First-principles data

According to DFT-PBEsol, a (11-20) slab of hexagonal CuNi in #187 (film thickness 8.6 Å) (remark: doubtful) has a spin polarization near the Fermi level of -52.23 %.
According to DFT-PBE, the (110) surface of PdNiAu2 in P4/mmm (8.3 Å film) has a spin polarization near the Fermi level of -68.61 % and a maximum site-projected spin moment of 0.658 μB.
According to DFT-PBE, a (0 1 0) slab of orthorhombic Co2FeMn in #71 (film thickness 6.1 Å) has a spin polarization near the Fermi level of -53.67 % and a maximum site-projected spin moment of 3.352 μB.
At the DFT (LDA) level, a Sr-on-Ba substitution in hexagonal CoBaO3 (dopant: Sr, 25%) shows a spin polarization near the Fermi level of -66.59 %, a total magnetization of the cell of 3.99 μB and a maximum site-projected spin moment of 0.787 μB.
At the DFT-PBEsol level, Fe2Ni in I4/mmm (remark: doubtful) shows a spin polarization near the Fermi level of -16.46 %.
At the DFT-PBE level, a (1 1 0) slab of tetrataenite (FeNi) (film thickness 5.3 Å) (remark: doubtful) shows a spin polarization near the Fermi level of -64.75 %.
According to DFT-PBEsol, a Co-on-Fe substitution in full-Heusler SnFe2Ti (dopant: Co, 25%) (remark: doubtful: the average over energy may be far from the value at the Fermi level itself, and can even change the other way) has a spin polarization near the Fermi level of 24.49 %.
According to DFT-PBEsol, a Pd-on-Pt substitution in tetragonal NiPtCo in #129 (dopant: Pd, 25%) has a spin polarization near the Fermi level of -57.47 %.
At the DFT (LDA) level, MnSb2Se4 in P-1 (remark: not the ground state; doubtful) shows a spin polarization near the Fermi level of 50.03 %.
According to DFT-PBEsol, an Au-on-Ru substitution in tetragonal Al3CoPtRu in #99 (on 1 of 4 sublattice sites) (remark: doubtful: the average over energy may be far from the value at the Fermi level itself, and can even change the other way) has a spin polarization near the Fermi level of 2.82 %.
According to DFT-PBE, a Mn-on-Nb substitution in orthorhombic CoRu5NbTa in #71 (on 1 of 4 sublattice sites) (remark: doubtful) has a spin polarization near the Fermi level of 4.06 %.
According to DFT-PBE, RuCo2Ni2 in R-3m has a spin polarization near the Fermi level of -36.56 %.
At the DFT (LDA) level, a (11-20) slab of hexagonal BiMn in #194 (film thickness 8.3 Å) shows a spin polarization near the Fermi level of -7.55 % and a maximum site-projected spin moment of 3.453 μB.
At the DFT-PBEsol level, a (11-20) slab of hexagonal CuCo in #187 (film thickness 6.1 Å) (remark: doubtful) shows a spin polarization near the Fermi level of -74.14 %.
At the DFT-PBEsol level, orthorhombic ordered FeSe0.5Te0.5 in #59 (remark: doubtful) shows a spin polarization near the Fermi level of -24.87 %.
At the DFT-r2SCAN level, a neutral Fe vacancy (site 3 of 3) in hexagonal RuFe7 in #187 (supercell of 24 atoms) shows a spin polarization near the Fermi level of -12.62 %, a total magnetization of the cell of 49.09 μB and a maximum site-projected spin moment of 2.944 μB.
At the r2SCAN+rVV10 level, VCo2Al in Fm-3m (remark: doubtful: the average over energy may be far from the value at the Fermi level itself, and can even change the other way) shows a spin polarization near the Fermi level of 88.67 %.
At the DFT-PBE level, a (1 1 0) slab of tetragonal AlInCuMn in #99 (film thickness 6.3 Å) (remark: doubtful) shows a spin polarization near the Fermi level of -46.17 %.
According to DFT-PBEsol, C1b MnNiSb (remark: doubtful: the average over energy may be far from the value at the Fermi level itself, and can even change the other way) has a spin polarization near the Fermi level of 68.17 %.
According to vdW-DF-C09, Ni substituting for Co in MnCo2Ge in Fm-3m (12.5% Ni) (remark: doubtful: the average over energy may be far from the value at the Fermi level itself, and can even change the other way) has a spin polarization near the Fermi level of 25.74 %.
At the DFT (LDA) level, neutral H in an interstitial position in tetragonal Ni3Co3Fe2 in #115 (supercell of 32 atoms) shows a spin polarization near the Fermi level of -26.99 %, a total magnetization of the cell of 45.06 μB and a maximum site-projected spin moment of 2.567 μB.
According to DFT-PBEsol, Fe3Co in Pmma has a spin polarization near the Fermi level of -2.77 % and a maximum site-projected spin moment of 2.618 μB.
According to PBE+D3(BJ), a sheet of SbVSe4 in P2/m (1 layer) (remark: doubtful) has a spin polarization near the Fermi level of 38.07 % and a maximum site-projected spin moment of 1.218 μB.
At the MS2 level, a Cr-on-Mn substitution in cubic MnS2 in #227 (dopant: Cr, 25%) (remark: doubtful: the average over energy may be far from the value at the Fermi level itself, and can even change the other way) shows a spin polarization near the Fermi level of 55.45 %.
According to DFT-PBEsol, V substituting for Zr (next to 6 N) in HfZr2CN2 in P3m1 (1 in 8) (remark: doubtful) has a spin polarization near the Fermi level of 0.17 %.
At the DFT-PBEsol level, a (1 1 0) slab of orthorhombic NiPdCoMn in #25 (film thickness 4.2 Å) shows a spin polarization near the Fermi level of -62.81 % and a maximum site-projected spin moment of 3.702 μB.
According to PBE+D3(BJ), a freestanding sheet of trigonal Sn3VS8 in #164 (1-layer) has a spin polarization near the Fermi level of 97.52 % and a maximum site-projected spin moment of 0.901 μB.
According to DFT-PBE, a (1 0 0) slab of tetragonal PdRuGdSi2 in #119 (film thickness 8.2 Å) has a spin polarization near the Fermi level of -4.54 % and a maximum site-projected spin moment of 6.947 μB.
At the DFT (LDA) level, a (1 1 0) slab of tetragonal NiPtCoFe in #99 (film thickness 3.7 Å) shows a spin polarization near the Fermi level of -57.64 %.
According to DFT-PBEsol, a (1 1 0) slab of α-Fe (film thickness 5.9 Å) has a spin polarization near the Fermi level of -17.18 % and a maximum site-projected spin moment of 2.528 μB.
According to DFT (LDA), a freestanding sheet of orthorhombic VScTe10 in #38 (1-layer) has a spin polarization near the Fermi level of 45.58 % and a maximum site-projected spin moment of 0.831 μB.
According to DFT-PBEsol, Ti3VO8 in Cmmm (remark: doubtful: the average over energy may be far from the value at the Fermi level itself, and can even change the other way) has a spin polarization near the Fermi level of 83.51 %.